Simulation summary

amorphous form of InGaZnO4, In atom (bonded to 5 O; to 6 O without the defect; 2.43 Å from the defect) at an O vacancy (charge +2; the missing O was bonded to 2 In, 1 Ga and 1 Zn; nearest metals Ga at 2.1 Å, In at 2.4 Å, Zn at 2.6 Å, In at 2.8 Å and Zn at 3.2 Å)
functional: LAK on r2SCAN geometries
remark: such values missed their lab check, which had only other elements; a learned potential made the glass; includes a lasting rearrangement of the glass
indium-115 quadrupolar coupling C_Q: 234 MHz

amorphous form of In2O3, In atom (bonded to 6 O at 2.12 to 2.40 Å), defect-free, quenched sample 4
functional: r2SCAN with semicore states
remark: such values missed their lab check, which had only other elements; a learned potential made the glass
indium-115 quadrupolar coupling C_Q: 292 MHz

In-Ga-Zn oxide (amorphous, 4:1:1 metal atomic ratio), In atom (bonded to 6 O at 2.06 to 2.36 Å), defect-free, quenched sample 3
functional: r2SCAN with semicore states
remark: such values missed their lab check, which had only other elements; a learned potential made the glass
indium-115 quadrupolar coupling C_Q: -178 MHz

amorphous In-Zn mixed oxide with a molar In-to-Zn ratio of 1:1, In atom (bonded to 5 O; to 6 O without the defect; 2.38 Å from the defect) at an O vacancy holding one H (charge +1; as H on metal; the missing O was bonded to 4 In; nearest metals In at 2.1 Å, In at 2.1 Å, In at 2.4 Å, In at 2.5 Å and In at 3.6 Å)
functional: HSE06 on r2SCAN geometries
remark: such values missed their lab check, which had only other elements; a learned potential made the glass
indium-115 quadrupolar coupling C_Q: 260 MHz

amorphous In-Ga mixed oxide with a molar In-to-Ga ratio of 3:1, In atom (with a share of the trapped electrons; neighbours O at 2.14, 2.18, 2.23 and 2.35 Å; nearest metal Ga at 2.70 Å; 3.79 Å from the defect) at an O vacancy holding one H (charge -1; as H on metal; the missing O was bonded to 1 In and 2 Ga; nearest metals Ga at 1.8 Å, In at 2.0 Å, Ga at 2.7 Å, Ga at 3.0 Å and Ga at 3.5 Å)
functional: LAK on r2SCAN geometries
remark: such values missed their lab check, which had only other elements; a learned potential made the glass; it may ionize in a larger cell; metals trap two of the electrons, and in HSE06 such forms are almost never as stable as charge +1; the sign means little, as η is near 1
indium-115 quadrupolar coupling C_Q: 322 MHz
asymmetry parameter η of the electric field gradient tensor: 0.92

In-Ga-Zn oxide (amorphous, 1:1:4 metal atomic ratio), In atom (bonded to 5 O; 3.66 Å from the defect) at an O vacancy holding one H (charge -1; as H on metal; the missing O was bonded to 4 Zn; nearest metals Zn at 1.1 Å, Zn at 1.6 Å, Zn at 2.2 Å, Zn at 3.2 Å and Zn at 3.3 Å)
functional: DFT-r2SCAN
remark: such values missed their lab check, which had only other elements; a learned potential made the glass; metals trap two of the electrons, and in HSE06 such forms are almost never as stable as charge +1; includes a lasting rearrangement of the glass
indium-115 quadrupolar coupling C_Q: -240 MHz
asymmetry parameter η of the electric field gradient tensor: 0.54

In-Ga-Zn oxide (amorphous, 3:1:2 metal atomic ratio), In atom (bonded to 6 O; 3.95 Å from the defect) at interstitial H (charge -1; as a hydroxyl; nearest metals Ga at 2.3 Å, In at 2.7 Å, In at 2.7 Å, Zn at 3.1 Å and In at 3.2 Å)
functional: HSE06 on r2SCAN geometries
remark: such values missed their lab check, which had only other elements; a learned potential made the glass; metals trap two of the electrons, and in HSE06 such forms are almost never as stable as charge +1; includes a lasting rearrangement of the glass
indium-115 quadrupolar coupling C_Q: -265 MHz

amorphous In-Ga mixed oxide with a molar In-to-Ga ratio of 1:1, In atom (bonded to 6 O; 3.97 Å from the defect) at an O vacancy holding one H (charge +1; as H on metal; the missing O was bonded to 2 In and 1 Ga; nearest metals In at 1.8 Å, In at 2.0 Å, Ga at 2.8 Å, In at 3.6 Å and Ga at 3.7 Å)
functional: LAK on r2SCAN geometries
remark: such values missed their lab check, which had only other elements; a learned potential made the glass; includes a lasting rearrangement of the glass
indium-115 quadrupolar coupling C_Q: 237 MHz